low-cristobalite SiO2(101) carrying 4.9 single silanol (≡Si–OH) sites per nm², etch step (*O)3Si(SH) + HF(g) + H2O(g) → (*O)3SiF + H2O(g) + H2S(g) (HF replacing SH, with H2O as the proton's relay), simulation cell of 1.63 nm² / transition-state theory on HSE06-D3(BJ)//r²SCAN+rVV10 with a ωB97M-V cluster correction (remark: r2SCAN+rVV10 missed its lab check on barriers) / log10 of the rate constant of crossing the barrier in s⁻¹ (from the adsorbed state, 25 °C) -10.9 / log10 of the rate constant of crossing the barrier in s⁻¹ (from the adsorbed state, 250 °C) -1.2 / log10 of the rate constant of crossing the barrier in s⁻¹ (from the adsorbed state, 600 °C) 4.0